Calculated properties

At the LDA level, tetragonal (P42/nmc) HfO2 with Y on 6.25% of the cation sites and compensating vacancies on 1.56% of the O sites, with the dopants filling adjacent cation planes in turn, normal to the polar phase's b axis (stress-free, Hf30Y2O63 cell) (remark: the same calculation in r2SCAN+rVV10 missed its lab check; the tetragonal cell is distorted, and is tetragonal only on average; the cell is held, and may deform if free; functionals disagree widely) shows a mean static permittivity (at fixed strain) of 48.2, a lowest principal static permittivity (at fixed strain) of 20.9, a middle principal static permittivity (at fixed strain) of 55.1 and a highest principal static permittivity (at fixed strain) of 68.7.
According to LDA, (In, F) co-doped anatase TiO2 (1 In_Ti + 1 F_O in 16 f.u.) (lowest arrangement found, stress-free, space group Pmm2, the ideal anatase cell's axes a ≤ b, single domain at 0 K and fixed strain) (remark: the same calculation in r2SCAN+rVV10 missed its lab check; functionals disagree over twofold along one direction) has a mean static permittivity of 47.0, a static permittivity along a of 45.6, a static permittivity along b of 70.2 and a static permittivity along c of 25.3.
According to PBEsol, tetragonal (P42/nmc) HfO2 with Sc on 6.25% of the cation sites and V on 6.25% of the cation sites (stress-free, one quasi-random Hf28Sc2V2O64 cell) (remark: the same calculation in r2SCAN+rVV10 missed its lab check; the tetragonal cell is distorted, and is tetragonal only on average; the cell is held, and may deform if free) has a mean static permittivity (at fixed strain) of 55.9, a lowest principal static permittivity (at fixed strain) of 22.9, a middle principal static permittivity (at fixed strain) of 46.6 and a highest principal static permittivity (at fixed strain) of 98.3.
At the HSE06 level, P42/nmc HfO2 with S replacing 6.25% of the anions (stress-free, Hf32O60S4 cell) (remark: the same calculation in r2SCAN+rVV10 missed its lab check; the tetragonal cell is distorted, and is tetragonal only on average; linear only in small fields) shows a mean static permittivity (at fixed strain) of 30.9, a lowest principal static permittivity (at fixed strain) of 19.9, a middle principal static permittivity (at fixed strain) of 32.3 and a highest principal static permittivity (at fixed strain) of 40.5.
According to r2SCAN+rVV10, P21/c ZrO2 with 6.25% of the cations replaced by Mg and 6.25% by Mo (stress-free, one quasi-random Zr28Mg2Mo2O64 cell) has a mean static permittivity (at fixed strain) of 21.5, a lowest principal static permittivity (at fixed strain) of 17.0, a middle principal static permittivity (at fixed strain) of 22.9 and a highest principal static permittivity (at fixed strain) of 24.5.
At the LDA level, a perovskite BaZrO3 supercell of 8 formula units with 2 Zr replaced by Ta and 1 Ba removed (lowest arrangement found, stress-free, space group R-3m, pseudocubic axes a ≤ b ≤ c, single domain at 0 K and fixed strain) (remark: the same calculation in r2SCAN+rVV10 missed its lab check) shows a mean static permittivity of 57.9, a static permittivity along a of 57.9, a static permittivity along b of 57.9 and a static permittivity along c of 57.9.
According to PBEsol, a superlattice of alternating (111) layers of rock-salt MgO and CaO (2 and 2 cation planes in turn, stress-free, space group R-3m, pseudocubic axes a ≤ b ≤ c, single domain at 0 K and fixed strain) (remark: not checked against measurements; r2SCAN+rVV10 misses the rise in permittivity seen in real (Be,Mg)O films) has a mean static permittivity of 13.9, a static permittivity normal to the layers of 13.8, a static permittivity along a of 13.9, a static permittivity along b of 13.9 and a static permittivity along c of 13.9.
According to r2SCAN+rVV10, vacancy-compensated Sc-doped ZrO2 (monoclinic, P21/c) with 12.5% Sc on cation sites and 3.12% vacancies on O sites (clamped to the polar phase's (001) plane at +2% biaxial strain, in its own lowest orientation, one quasi-random Zr28Sc4O62 cell) (remark: not checked against measurements) has a mean static permittivity (at fixed strain) of 18.9, a static permittivity normal to the film (at fixed strain, with its long axis in the film's plane and its twofold axis in the film's plane) of 20.7, a mean optical permittivity of 4.75, a lowest principal static permittivity (at fixed strain) of 16.4, a middle principal static permittivity (at fixed strain) of 19.6 and a highest principal static permittivity (at fixed strain) of 20.8.